Formula  Symmetry  Case  Method  Result
AlN (aluminum nitride)  -  substitutional C on the N site (C_N)  the study of a defect (r2SCAN, along one configuration coordinate)  Huang-Rhys factor of the defect 7.7; width of the acceptor-related luminescence band at room temperature 0.565 eV
Ag2CdSnSe2S2  C2  P on S's site  the study of a defect (r2SCAN+rVV10, along one configuration coordinate)  Huang-Rhys factor of the defect 10.5; width of the acceptor-related luminescence band at room temperature 0.23 eV
Te7O6F30  R-3  substitutional Sb on the Te site (Sb_Te)  the study of a defect (r2SCAN+rVV10, along one configuration coordinate)  Huang-Rhys factor of the defect 31.5; width of the acceptor-related luminescence band at room temperature 0.741 eV
Na2HgSiTe4  I-42m  Sb on Te's site  the study of a defect (r2SCAN+rVV10, along one configuration coordinate)  Huang-Rhys factor of the defect 18.1; width of the acceptor-related luminescence band at room temperature 0.30 eV
defect spinel Zn2Ti3O8  -  substitutional Al on the Ti site (Al_Ti)  the study of a defect (r2SCAN, along one configuration coordinate)  Huang-Rhys factor of the defect 21.4; width of the acceptor-related luminescence band at room temperature 0.684 eV
Sr2HfO4  P42/ncm  Ga on Hf's site  the study of a defect (r2SCAN, along one configuration coordinate)  Huang-Rhys factor of the defect 22.2
Tl2Re3Se6  C2/c  As on Se's site  the study of a defect (r2SCAN+rVV10, along one configuration coordinate)  Huang-Rhys factor of the defect 14.3; width of the acceptor-related luminescence band at room temperature 0.23 eV
Zn2WO4  C2/c  substitutional Li on the Zn site (Li_Zn)  the study of a defect (r2SCAN, along one configuration coordinate)  Huang-Rhys factor of the defect 32.3; width of the acceptor-related luminescence band at room temperature 0.45 eV
beta-CdP2  P43212  Si on P's site  the study of a defect (r2SCAN, along one configuration coordinate)  Huang-Rhys factor of the defect 5.0; width of the acceptor-related luminescence band at room temperature 0.22 eV